First-principles data

Calculations on rubidium cesium scandium telluride (RbCsSc2Te4) [P-6m2] with LDA yield a hole mass (harmonic mean over directions) of 0.307 m_e, a shear modulus (Hill average) of 21.14 GPa, a Young's modulus (Hill average) of 53.15 GPa, an elastic constant C11 of 59.60 GPa and an elastic constant C12 of 23.16 GPa. With PBEsol+D3, we obtain for potassium lithium indium selenide (KLiIn2Se4) [I-4] (remark: doubtful) a hole mass (harmonic mean over directions) of 0.748 m_e.